DFT results

Within RPBE//r2SCAN+rVV10, the removal of one surface atom as H2O(g) on initially bare hexagonal La$_{2}$O$_{3}$(0001) after adsorption of 11.6 HCl per nm² (1.20 nm² surface cell) (remark: not checked against measurements; a rebuilt layer, which a real surface needn't reach; an upper bound) is found to have an energy of removal at the most favourable site found, using surface ligands where any are needed of 0.59 eV.
Within PBEsol, the 8-formula-unit perovskite SrZrO$_{3}$ cell containing 2 Ta in place of Zr and 1 vacant Sr site (most favorable arrangement found, cell and ions relaxed, space group P1, referred to pseudo-cubic axes a ≤ b ≤ c) (remark: not checked against measurements; includes local shifts around the defects) is found to have an average polar displacement of Zr along a of 0.002 angstrom, a mean polar displacement Δ_Zr along b of 0.009 angstrom and an average c-axis polar displacement of zirconium atoms of 0.024 angstrom.
Mo migration by the interstitial mechanism in Si2N2O (Cmc21) (path: the lowest for long-range travel along one line, charge +2) was studied in HSE06 (remark: a rival form or path lies close; not checked against measurements), where its pressure derivative of the migration barrier, dE_m/dP equals -0.4 Å3.
Within PBEsol, W diffusion along the Σ13 (31-40)[0001] symmetric tilt grain boundary in hcp Ru (remark: the same calculation in r2SCAN missed its lab check) is found to have a segregation energy relative to the most stable site in bulk Ru (negative = favourable) of -0.32 eV.
The reaction Zr(PMe3)* + 4 F* → Zr vacancy + ZrF4(PMe3)(g) at a top Zr atom (originally bonded to 6 F; already out on the surface, 6.4 Å from its lattice site) on fluorinated monoclinic ZrO$_{2}$($\bar{1}$11) surface at a F coverage of 18.0 nm⁻² (rebuilt surface, 1.33 nm² simulation cell) was studied in r2SCAN+rVV10 (remark: not checked against measurements; a state may be metastable; the surface has many rebuilt forms, and lower ones may exist; the surface is metastable, as it has a lower form), where its etch product desorption energy equals 3.28 eV.
An O atom (bonded to 2 Ga and 2 Zn; 2.83 Å from the defect) at an O vacancy (charge 0; the missing O was bonded to 1 In, 1 Ga and 1 Zn; nearest metals Ga at 1.7 Å, Zn at 1.7 Å, In at 2.2 Å, In at 3.0 Å and Zn at 3.3 Å) in amorphous InGaZnO_x (In/Ga/Zn molar ratio 2/1/3) was studied in HSE06 on r2SCAN geometries (remark: such values missed their lab check; a learned potential made the glass), where its C_Q (e²qQ/h) of ¹⁷O equals 1.70 MHz.
Within BEEF-vdW on rescaled rev-vdW-DF2 geometries, F occupying an interstitial site under the (131) surface of TiSi$_{2}$ in the C54 structure with mixed Si/Ti termination (axes a < b < c, the most weakly bound atom of an adsorbed layer of 9.5 F atoms/nm² (7 per cell), with the others left on the surface, most stable site up to 2.15 Å deep) (remark: the same calculation in rev-vdW-DF2 missed its lab check on pure metals; metastable, as a structure with a displaced host atom lies over 1 eV lower; reference state: metastable, as a structure with a displaced host atom lies lower) is found to have an E$_{rel}$ with respect to F_ads of 3.30 eV.
A complex of vanadium substituting for Si and F at an interstitial site in 4H-SiC (4H polytype, charge -2, spin 1, on the hexagonal site of Si, about Cs symmetry, nucleus: C with 3 Si at 1.81 to 1.88 Å and 1 V at 2.08 Å, 2.08 Å from the atom with the most spin, mean of 3 alike) was studied in HSE06, where its carbon-13 contact hyperfine coupling equals -12.1 MHz, its dipolar ¹³C hyperfine coupling constant T (A∥ = a$_{iso}$ + 2T) equals -0.15 MHz, its spin-up minus spin-down electron count in the atom's Voronoi cell equals -0.013 electrons, its N$_{s}$↑ − N$_{s}$↓ in the atom's PAW sphere equals -0.004 electrons and its net p-electron spin within the atom's projector augmented-wave sphere equals -0.023 electrons.
Ge migration by the interstitial mechanism in ZrB2 (P6/mmm) was studied in PBEsol on r2SCAN geometries (remark: not checked against measurements; may not be converged with the cell's size), where its dissolution energy of Ge at the rate-limiting saddle point (reference: bulk germanium) equals 13.22 eV.
CF$_{2}$ on the bare TiC(100) surface (associative (non-dissociative) adsorption at 0.82 nm⁻²) was studied in r2SCAN+rVV10, where its surface preparation energy (distortion to the adsorption geometry) equals 0.22 eV, its adsorbate distortion energy equals 0.56 eV, its interaction energy between the deformed adsorbate and the deformed surface equals -3.35 eV, its nonlocal dispersion contribution to the adsorption energy equals -0.22 eV, its zero-point energy change upon adsorption (ΔZPE) equals 0.06 eV and its maximum adsorbate vibrational wavenumber (harmonic approximation) equals 1114 cm^-1.
Within r2SCAN+rVV10, a short-circuited Ru(0001)/wurtzite Al$_{0.67}$Sc$_{0.33}$N(0001)/Ru(0001) capacitor (8 cation planes thick, ordered alloy with zigzag chains of the rarer cation, hcp Ru strained to fit the film, abrupt single-domain model, with 2/3 N added for each outermost cation at its top interface, polarized toward the top interface) (remark: not checked against measurements) is found to have a polarisation perpendicular to the film for its central atomic structure at E = 0, relative to the h-BN-like layered phase of 109.2 μC cm⁻², an electric flux density D at mid-thickness of the film of 111.2 μC cm⁻², an out-of-plane strain ε$_{zz}$ in the middle of the film (vs. bulk at the same in-plane lattice constants) of 0.5 % and a mean cation–anion relative polar displacement along the plane normal in the bulk of 0.50 angstrom.
yttrium and molybdenum co-doped o-HfO$_{2}$ (Pbcn), dopant contents 6.25% Y and 3.12% Mo of cation sites (fully relaxed Hf$_{29}$Y$_{2}$MoO$_{64}$ supercell, one special quasi-random structure) was studied in PBEsol (remark: not checked against measurements), where its relative energy with respect to the ferroelectric Pca2_1 phase equals 60.2 meV per formula unit.